Q: What does DFT (r2SCAN) give for an O vacancy in amorphous SnO2 (remark: a learned potential made the glass; probably too shallow; leaves out levels buried in the valence band; some of its traps are shallow in r2SCAN, and may ionise in a larger cell)?
A: The site-to-site standard deviation of the filled Kohn-Sham defect level, q = 0 is 0.29 eV.

Task: estimate the r2SCAN+rVV10 on rescaled PBEsol geometries result for the solute W on the (0001) surface of hexagonal Ru (P63/mmc) (unreconstructed, with the B step (close-packed, with a triangular microfacet), on the vicinal (01-19) surface with terraces 10.5 Å wide on average, between A and B steps in turn, one W per 8.1 Å of step, relative to W in place of a top-layer Ru atom in the terrace's middle) (remark: not checked against measurements).
Answer: relative energy of the solute on a step-edge Ru lattice site 0.18 eV, E_site (solute replacing top-layer Ru at the step foot) -0.32 eV, site energy as a step-attached adatom (extra Ru atom referenced to the bulk) 0.99 eV and energy of the terrace adatom site, with the extra Ru atom at its bulk chemical potential 1.92 eV

Task: estimate the DFT (r2SCAN) result for a lithium substitutional on yttrium in yttrium aluminum garnet (Y3Al5O12).
Answer: minimum Li–O interatomic distance in charge state -1 2.05 Å and displacement of Li from the lattice site in charge state -1 0.51 Å

Task: estimate the LDA + Kubo-Greenwood on PBEsol geometries result for randomly placed Pt atoms on Cu sites in tetragonal Al2 Cu1 (I4/mcm) (2.9 per 100 lattice sites, or 9% of the Cu sites, atoms at rest, averaged over directions).
Answer: residual (zero-temperature) resistivity 5.4 μΩ cm and residual resistivity per unit defect concentration 1.9 μΩ cm per % of sites

Task: estimate the DFT (r2SCAN) result for NiGe (Pnma) (MnP-type structure, axes b < a < c, in tension along [100], other stresses relaxed).
Answer: d(Ni–Ni) (most elongated Ni–Ni bond, tensile strain ε = 12.5%) 3.075 Å, d(Ni–Ni) (most elongated Ni–Ni bond, tensile strain ε = 15%) 3.140 Å, d(Ni–Ni) (most elongated Ni–Ni bond, tensile strain ε = 17.5%) 3.204 Å, d(Ni–Ni) (most elongated Ni–Ni bond, tensile strain ε = 20%) 3.267 Å, d(Ni–Ni) (most elongated Ni–Ni bond, tensile strain ε = 22.5%) 3.329 Å and d(Ni–Ni) (most elongated Ni–Ni bond, tensile strain ε = 24%) 3.366 Å

Q: What does LC-ωPBE give for a Si dangling bond (backed by two N and one O) near the interface of Si2N2O on Si(001) (3.4 Å into the amorphous Si2N2O from interface 2, total charge 0, reaction: Si• + H2 → Si-H + H) (remark: one path at one site in one model; an end point may not be fully relaxed; not checked against measurements)?
A: The E(separated products) − E(separated reactants) is 0.77 eV.

Task: estimate the r2SCAN+rVV10 result for the band of the Si-O stretch of OH bonded to Si (mixed with the bend of OH bonded to Si; motion of the slab's own bonds; the 2nd highest in wavenumber of 3 such; 3 modes per cell) at the reacting site after the step O-H* + SiPh(OMe)3 → O-SiPh(OMe)2* + MeOH on α-cristobalite SiO2(101) surface with 4.9 single silanol groups per nm² (1.6 nm² cell) (remark: not checked against measurements; the product may have lower forms).
Answer: infrared intensity per cell for polarization perpendicular to the surface 130 km/mol

Task: estimate the r2SCAN on HSE06 geometries result for Cd on Ga's site next to In on Ga's site in wurtzite GaN (P63mc) (charge 0, spin 1/2, about Cs symmetry, nucleus: Cd with 4 N at 2.14 to 2.25 Å, part of the defect, 2.25 Å from the atom with the most spin) (remark: the isotropic part lacks core polarization).
Answer: isotropic part of the hyperfine interaction with cadmium-111 274 MHz and b(¹¹¹Cd) [A∥ = a + 2b] -34.3 MHz

Q: What does rev-vdW-DF2 give for the band of the symmetric Si-Cl stretch of Cl bonded to Si (the 2nd highest in wavenumber of 3 such; one mode per cell) at the reacting site after the step O-H* + Si2Cl6 → O-Si(SiCl3)Cl2* + HCl (SiCl3 = trichlorosilyl) on amorphous InGaZnO4 with 6.9 OH/nm² (1.2 nm² cell) (remark: not checked against measurements; one small patch, and a learned potential made the glass; the product may have lower forms)?
A: The infrared intensity per cell for polarization perpendicular to the surface is 15 km/mol.

Task: estimate the DFT (r2SCAN) result for the calcium–hafnium complex (Ca_Al–Hf_Al) in alpha-Al2O3 (R-3c) (in its lowest form at each charge) (remark: the supercell may bias an open shell's anisotropy; not checked against measurements).
Answer: algebraically smallest eigenvalue of P_ij, the elastic dipole tensor, in the -1 charge state with E_F at the valence-band edge (positive if the crystal expands) 21.9 eV, elastic dipole P_mid (intermediate eigenvalue, positive for outward expansion of the crystal), charge -1, E_F = VBM 48.0 eV and highest principal component of the elastic dipole tensor, P_max (charge state -1, Fermi level at the valence band maximum, positive for expansion of the host) 48.0 eV

Task: estimate the DFT (r2SCAN) result for a free-standing 1.25 nm diameter [2-1-10] nanowire of hexagonal Re (P63/mmc) (23 atoms per repeat) (remark: this method missed its lab check on elements' work functions).
Answer: work function 4.74 eV

Q: What does r2SCAN with half a core hole give for an O atom (neighbours Zn at 1.97 Å (which has 4 O), Zn at 2.05 Å (4 O), Zn at 2.07 Å (5 O), In at 2.10 Å (6 O)) in amorphous In-Zn oxide (In:Zn = 1:2) (defect-free, quenched sample 5, 1 eV broadening, energy scale calibrated to ZnO's measured peak) (remark: not checked against measurements; a learned potential made the glass)?
A: The peak absorption cross section at the oxygen K edge (1st peak out of 3) is 1.13 Mb, the O K-edge XAS intensity at the top of peak 2 of 3 (as a cross section) is 0.91 Mb and the maximum cross-section of the 3rd of 3 peaks in the O K-edge absorption spectrum is 0.43 Mb.

Task: estimate the r2SCAN+rVV10//rev-vdW-DF2 result for the reaction HCOOH* → HCO* + OH* on Ir(211) precovered with 1.6 acac per nm² (1.82 nm² cell, acac: acetylacetonate) (remark: the same calculation in rev-vdW-DF2 missed its lab check on clean surfaces' barriers; the layer has a lower arrangement that the search missed; counts from the reactant's rearranged layer; the top may be too high, as its layer is in a higher form than the reactant's; the search may have missed a lower arrangement of the layer; the clean surface's cell may differ in width).
Answer: TS energy shift, covered minus clean surface, gas-referenced 0.32 eV

Q: What does HSE06-D3(BJ)//r2SCAN+rVV10 give for the ligand transfer F* + TiCl4 → Cl* + TiFCl3, which hands Cl to a top Cd atom (originally bonded to 7 F) on (111)-oriented CdF2 surface (1.50 nm² cell) (remark: r2SCAN+rVV10 missed its lab check on barriers; a higher saddle may lie on the way)?
A: The energy barrier from the adsorbed state is 0.64 eV, the transition state energy with respect to the separated reactants is -1.11 eV and the reverse barrier height referenced to the adsorbed products is 1.15 eV.

Q: What does r2SCAN ΔSCF on HSE06 geometries give for an O atom (bonded to 3 Si at 1.75 to 1.92 Å; 4.7 Å from the defect's centre; 0.7 Å into the amorphous Si4O5N2 from the interface) at an N vacancy (charge +1; 1.6 Å into the amorphous Si4O5N2 from the interface) in a stack of Si4O5N2 on (001)-oriented Si (remark: atoms' shifts narrowly missed their lab check; one small model of the interface)?
A: The O 1s binding energy shift with respect to the same atom without the defect is 2.06 eV.

Q: What does DFT (r2SCAN) give for an O vacancy with 2 N in place of 2 O beside it near the interface of amorphous SiO2 on β-Ga2O3(-201) (1.0 Å into the β-Ga2O3 from interface 1) (remark: one site in one model; one charge is only metastable; the same calculation in HSE06 missed its lab check)?
A: The E(-1/-2) − E_V(β-Ga2O3) is 3.18 eV.

Task: estimate the HSE06 on r2SCAN geometries result for an O atom (bonded to 4 In; 2.73 Å from the defect) at an O vacancy with one H 2.5 Å away (charge -1; as H on metal; the missing O was bonded to 3 In; the metals nearest to the vacant site are In at 1.7 Å, In at 2.0 Å, In at 2.5 Å, In at 3.3 Å and In at 4.0 Å) in In2O3 (amorphous) (remark: such values missed their lab check; a learned potential made the glass; it may ionize in a larger cell; metals trap two of the electrons, and in HSE06 such forms are almost never as stable as charge +1).
Answer: C_Q(¹⁷O) -2.30 MHz

Task: estimate the r2SCAN-D4//ωB97X-D3(BJ) result for gaseous Mo(CO)5(PH3) (name: pentacarbonyl(phosphine)molybdenum) (remark: not checked against measurements).
Answer: adiabatic EA with the anion optimized to a complex of weakly interacting fragments 0.91 eV and vertical detachment energy of the anion (weakly bound fragments) 2.17 eV

Q: What does HSE06 ΔSCF on r2SCAN geometries give for a Zn atom (with a share of the trapped electrons; neighbours O at 1.89, 2.04 and 2.07 Å; nearest metal In at 2.56 Å; 2.62 Å from the defect) at interstitial H (charge -1; as a hydroxyl; nearest metals Zn at 2.6 Å, Zn at 2.7 Å, In at 2.7 Å, Ga at 3.0 Å and Zn at 3.2 Å) in a-InGaZnO (In:Ga:Zn = 2:1:2) (remark: not checked against measurements; a learned potential made the glass; it may ionize in a larger cell; metals trap two of the electrons, and in HSE06 such forms are almost never as stable as charge +1; includes a lasting rearrangement of the glass; without the cell's charged background, about 0.2 eV higher per unit of positive charge)?
A: The E_B(Zn 2p) − ⟨E_B(Zn 2p, defect-free film)⟩ is 0.00 eV.

Task: estimate the DFT (r2SCAN) result for P trapped at a vacancy of Mo in tetragonal Mo1 Si2 (I4/mmm) (P next to 7 Si and 1 Mo) (remark: not checked against measurements).
Answer: interstitial P–vacancy binding energy without zero-point correction (positive = attractive) 3.82 eV and vacancy trapping energy of interstitial phosphorus with zero-point correction (positive when trapping is favorable) 3.85 eV

Task: estimate the LDA on r2SCAN+rVV10 geometries result for a metal-ferroelectric-metal stack of (111)-oriented Pca2_1 Hf0.5Zr0.5O2 and Rh(111) electrodes at zero bias (6 cation planes thick, ordered alloy, fcc Rh strained to fit the film, abrupt single-domain model, polarization counted from cubic fluorite, with 1/2 O removed and 1/2 N added for each outermost cation at its top interface, at the top electrode) (remark: the same calculation in r2SCAN+rVV10 missed its lab check; includes any change in the interface's bonding).
Answer: change in electron barrier height on polarisation reversal (pointing away from the electrode minus towards it) 0.12 eV

Q: What does DFT (r2SCAN) give for a cobalt substitutional on yttrium in bixbyite Y2O3 (in its lowest form at each charge) (remark: the supercell may bias an open shell's anisotropy; not checked against measurements)?
A: The algebraically smallest eigenvalue of P_ij, the elastic dipole tensor, in the 0 charge state (positive if the crystal expands) is -14.1 eV, the intermediate eigenvalue of the elastic dipole tensor in charge state 0 (positive for lattice expansion) is -11.0 eV and the elastic dipole tensor, max. principal value (q = 0, > 0 for expansion) is -9.1 eV.

Q: What does DFT (r2SCAN) give for O-vacancy defect in a-In-Ga-Zn-O of metal composition In:Ga:Zn = 1:4:1 (atomic) (remark: a learned potential made the glass; not checked against measurements)?
A: The σ_sites of the minimum single-hop vacancy hopping barrier, q = +2 is 0.26 eV.

Q: What does DFT (r2SCAN) give for Ag on Si's site at the Lomer edge dislocation in cubic Si (Fd-3m) (Burgers vector 1/2⟨110⟩, line along ⟨110⟩, glide plane (001), core structure: 5/7 ring, one defect per 15.4 Å of line) (remark: this method missed its lab check; may be much too strong, as the cell's other dislocations add to the shear; the crystal between the cell's cores is strongly sheared)?
A: The E_b to the dislocation (E_b > 0 attractive), E_F at midgap, q_core = -1, q_bulk = 0 is 1.34 eV, the binding energy to the dislocation in charge state 0 (positive = attractive) is 1.16 eV and the binding energy to the dislocation in charge state -1 (positive = attractive) is 1.50 eV.

Task: estimate the transition-state theory on HSE06//r2SCAN+rVV10 result for a lone iridium adatom on monolayer MoS2 (remark: the same calculation in r2SCAN+rVV10 missed its lab check on barriers; the prefactor is assumed, and may be tenfold off).
Answer: adatom hop rate per path along the easy diffusion direction at 25 °C 1.6e-05 s⁻¹, adatom hop rate per path along the easy diffusion direction at 100 °C 0.068 s⁻¹, adatom hop rate per path along the easy diffusion direction at 250 °C 1000 s⁻¹ and adatom hop rate per path along the easy diffusion direction at 400 °C 230000 s⁻¹

Task: estimate the DFT (r2SCAN) result for Mg substituting for Cu at the Σ5 (310)[001] symmetric tilt grain boundary in fcc Cu (one Mg atom per 0.20 nm² of boundary, pulled along its normal at 0 K with the lateral lattice held, 40-site bicrystal 3.6 Å across at its narrowest with boundaries 12 Å apart) (remark: not checked against measurements; usually a few % past an instability).
Answer: theoretical strength σ_th (maximum normal stress in tension) 15.8 GPa

Task: estimate the PBEsol + Landauer transport result for Mo at the Σ3 (111)[1-10] symmetric tilt grain boundary (coherent twin) in fcc Rh (substituting for Rh, 5.33 solute atoms per nm²) (remark: the same calculation in r2SCAN missed its lab check on pure metals' clean boundaries; may not be converged).
Answer: added area-specific resistance vs. the undoped boundary 0.229 fΩ m², AR 0.307 fΩ m², average electron reflection coefficient 40.4 % and Landauer conductance per unit area 1.313 ×10¹⁵ S/m²

Q: What does ωB97M-V//ωB97X-D3(BJ) give for the gas-phase ligand-exchange reaction Ti(CH3)Cl3 + Al(C2H5)3 → Ti(C2H5)Cl3 + Al(C2H5)2(CH3) (remark: not checked against measurements)?
A: The 298 K enthalpy of the transition structure for elementary step 1 of 2 on the singlet PES relative to infinitely separated reactants is 11.0 kJ mol⁻¹.

Q: What does PBEsol on r2SCAN+rVV10 geometries give for the Ba5Zr4O13 member of the Ruddlesden-Popper homologous series (stress-free, space group Ccce, the ideal Ruddlesden-Popper cell's axes a ≤ b) (remark: not checked against measurements; its symmetry isn't settled)?
A: The mean Z*_aa(Ba) is 2.67 e, the bb component of the Born effective charge tensor averaged over Ba sites is 2.67 e, the average Born effective charge of Ba along the c axis is 2.86 e, the mean Z*_aa(Zr) is 6.04 e, the bb component of the Born effective charge tensor averaged over Zr sites is 6.04 e and the average Born effective charge of Zr along the c axis is 5.79 e.

Task: estimate the DFT (r2SCAN) result for carbon substituted for silicon near the interface of SiO2 with the (1-100) face of 4H-SiC (0.3 Å into the 4H-SiC from interface 2, at a site bonded to 3 C + 1 O) (remark: one site in one model; a metastable level in HSE06; includes a wider rearrangement of the stack; the same calculation in HSE06 missed its lab check).
Answer: (+2/+1) charge transition level above the VBM of 4H-SiC 0.56 eV

Q: What does DD-r2SCAN give for a copper substitutional on boron in cubic BAs (net spin 1 μB at charge -1 and 0 μB at charge -2)?
A: The generalised configuration coordinate offset ΔQ between the -1 and -2 charge states is 1.25 amu^½ Å and the largest shift in atomic position between the relaxed -1 and -2 charge states is 0.06 Å.

Task: estimate the DD-PBE0 + transition-state theory with r2SCAN prefactors result for interstitial hydrogen in amorphous indium silicon zinc oxide (In:Si:Zn = 3:1:2) (145-atom sample no. 6) (remark: a learned potential made the glass; the activation energy is too high, to judge by measurements on In-Ga-Zn oxides).
Answer: activation energy of the defect diffusion coefficient, charge +1, 100–400 °C 1.08 eV and common logarithm of the pre-exponential diffusion constant D₀ in cm² s⁻¹, charge state +1, 100 to 400 °C -2.0